Within DD-PBE0 on HSE06 geometries, a vacant nitrogen site neighboring a substitutional beryllium impurity at the aluminum site (VN–BeAl) in wurtzite AlN [P6$_{3}$mc] (q = +1, S = 1/2, approximate Cs symmetry) is found to have a net spin on all the Al atoms of 0.68 electrons, a net spin on all the Be atoms of 0.05 electrons and a net spin on all the N atoms of 0.27 electrons.
Br adatom on Al-terminated Al$_{3}$Ta(110) at an Al precoverage of 6.5 nm⁻² (A = 1.4 nm²) was studied in optB88-vdW//rev-vdW-DF2 (remark: the same calculation in rev-vdW-DF2 missed its lab check on clean surfaces), where its adsorption energy (negative if bound) equals -3.35 eV and its change in adsorption energy from the clean surface (positive if weaker) equals 0.08 eV.
An O atom (bonded to 1 In and 3 Zn; 3.68 Å from the defect) at interstitial H (charge +1; as a hydroxyl; nearest metals Zn at 2.2 Å, In at 2.5 Å, In at 2.7 Å, Zn at 2.8 Å and Zn at 2.9 Å) in a-InZnO (In:Zn = 1:2) was studied in r²SCAN (remark: such values missed their lab check; a learned potential made the glass), where its quadrupole coupling C_Q of ¹⁷O equals -2.98 MHz and its field-gradient asymmetry η equals 0.17.
Be dissolved in MoC [P-6m2] (Δμ$_{i}$ ≤ 0 and vacancy E$_{f}$ ≥ 0 as the only bounds on the rich limits, no limits from other compounds) was studied in r²SCAN (remark: this method missed its lab check), where its equilibrium activation energy of diffusion by Mo vacancies, from its most stable site (Mo-rich) equals 11.76 eV, its equilibrium activation energy of diffusion by C vacancies, from its most stable site (Mo-rich) equals 6.17 eV, its equilibrium activation energy of diffusion by Mo vacancies, from its most stable site (C-rich) equals 10.90 eV and its equilibrium activation energy of diffusion by C vacancies, from its most stable site (C-rich) equals 7.02 eV.
Within ωB97M-V//r2SCAN+rVV10, the reaction Y(CH3COO)3* + 3 H* (on O) → Y vacancy holding 3 H + Y(CH3COO)3(g) at a top Y atom (originally bonded to 5 O) on adsorbate-free Y$_{2}$O$_{3}$(111) (bixbyite) (cell area 1.94 nm²) (remark: not checked against measurements; a state may be metastable) is found to have a desorption energy of the etch product of 6.96 eV.
Within rev-vdW-DF2, an ordered monolayer of the phosphonic acid C6H2F5O3P (R-PO(OH)2 → RPO3H* + ½ H2, R = pentafluorophenyl) on clean platinum (111) surface (3 molecules/nm², 1 per cell) is found to have a mean number of bonds to the surface of 2 per molecule and a mean bond length from the molecule's O to the surface's Pt of 2.17 Å.
Within ωB97M-V/SMD//B3LYP-D4 with 12 explicit outer waters and a learned potential's vibrations, the aqueous conversion of [Pb(C2HO4)(H2O)2]⁺ (pyramidal, with the ion at the apex, singlet, ligand bound by 2 carboxyl O, protonated at carboxyl O) to [Pb(C2HO4)(H2O)5]⁺ (octahedral, singlet, ligand bound by 1 carboxyl O, protonated at carboxyl O) (balanced by liquid water; ligand, in any protonation state: oxalate) (remark: not checked against measurements; unsure by about 10 kJ/mol) is found to have a standard Gibbs energy change at 25 °C of 14.0 kJ/mol.
Within r2SCAN+rVV10, the reaction Al* + 3 F* + 3 CH3COOH(g) → Al(CH3COO)3(g) + 3 HF(g) at the added Al atom (originally bonded to 5 F) on α-AlF$_{3}$(01-12) plus one AlF$_{3}$ unit (cell area 1.92 nm²) (remark: this method missed its lab check on which materials etch) is found to have an overall reaction energy per atom removed of 3.07 eV.
An H atom (neighbours Ga at 1.82 Å (which has 4 O), In at 1.87 Å (5 O); nearest O at 2.50 and 2.65 Å) at an O vacancy holding one H (charge 0; as H on metal; the missing O was bonded to 1 In and 2 Ga; nearest metals Ga at 1.7 Å, In at 2.2 Å, Ga at 2.4 Å, Ga at 3.4 Å and Ga at 3.8 Å) in amorphous In-Ga-Zn-O (In:Ga:Zn = 2:3:1) was studied in HSE06 on r2SCAN geometries (remark: not checked against measurements; a learned potential made the glass; this form is never the stable one in HSE06), where its isotropic ¹H hyperfine coupling equals 15.7 MHz, its principal ¹H hyperfine value (smallest in size) equals 14.6 MHz, its principal ¹H hyperfine value (middle in size) equals 14.9 MHz and its principal ¹H hyperfine value (largest in size) equals 17.5 MHz.
Within ωB97X-D3(BJ), the transition state of the gas-phase ligand exchange Sc(Me-amd)3 + BH3 → ScH(Me-amd)2 + BH2N(C(CH3)(NCH3))(CH3) (singlet path, step 2 of 2; Me-amd: N,N'-dimethylacetamidinate) is found to have a B-N distance (bond that the reaction forms) of 1.42 Å and a B-N Mayer bond order (bond that the reaction forms) of 1.27.
A substitutional tantalum impurity at the hafnium site neighboring a substitutional lutetium impurity at the hafnium site (TaHf–LuHf) in monoclinic HfO$_{2}$ [P2$_{1}$/c] (charge -1, spin 1/2, about C1 symmetry, nucleus: Ta with 7 O at 2.00 to 2.24 Å, part of the defect and with the most spin) was studied in r2SCAN on HSE06 geometries (remark: transition-metal guests' couplings missed their lab check; the orbital term is left out, and may be large; the isotropic part lacks core polarization; in a test radical the isotropic part was over 25% off the all-electron value), where its axial ¹⁸¹Ta hyperfine coupling b (A∥ = a + 2b) equals -58.5 MHz.
Cu substituting for Mo at the coincidence interface of tetragonal MoSi2(110) with Ta-terminated WC-type TaN(0001) (one solute atom per 0.71 nm², matched at 4:9 surface cells, rotated by 0.1°, TaN strained by 2.8% and 2.5%) was studied in r²SCAN (remark: not checked against measurements; an idealized interface, with no sites tried inside the TaN), where its segregation energy from a substitutional site in bulk MoSi2 (negative if bound) (most stable site) equals -2.41 eV.
Vacancy-mediated migration of germanium in TaN [P-6m2] (N sublattice, paired with V_N, rich limits at the elemental references or the onset of spontaneous vacancy formation, other compounds not considered) was studied in optB86b-vdW on r2SCAN geometries (remark: the same calculation in r2SCAN missed its lab check; may not be converged with the cell's size; diffusion in real samples may be far faster), where its activation energy of diffusion with equilibrium vacancies (Ta-rich) equals 6.19 eV and its activation energy of diffusion with equilibrium vacancies (N-rich) equals 8.85 eV.
Within ωB97X-D3(BJ), gaseous Ti(OMe)4(AsH3)⁻ (doublet, in loosely held pieces, anion of: (arsine)tetramethoxotitanium) is found to have a shortest Ti-O distance of 1.909 Å and a Ti-As distance of 4.024 Å.
Within r2SCAN on HSE06 geometries, silicon at a substitutional site neighboring boron at a substitutional site (SiC–BC) in C [Fd-3m] (charge 0, spin 1/2, about C3v symmetry, nucleus: C with 3 C at 1.53 to 1.55 Å and 1 B at 1.54 Å, 1.54 Å from the atom with the most spin, mean of 3 alike) (remark: in a test radical the isotropic part was over 25% off the all-electron value) is found to have an isotropic ¹³C hyperfine coupling a of 1.85 MHz and an axial ¹³C hyperfine coupling b (A∥ = a + 2b) of 5.51 MHz.
BaTiO$_{3}$ (perovskite, 8 f.u.) with 1 Zn-for-Ti and 2 Ta-for-Ti substitutions (zero-stress geometry with Cm symmetry, lowest-energy atomic arrangement found, axes chosen so that a$_{pc}$ ≤ b$_{pc}$ ≤ c$_{pc}$) was studied in GGA-PBEsol (remark: not checked against measurements; includes local shifts around the defects), where its mean polar displacement of Ti along a equals 0.061 Å, its mean polar displacement of Ti along b equals 0.102 Å and its mean polar displacement of Ti along c equals 0.102 Å.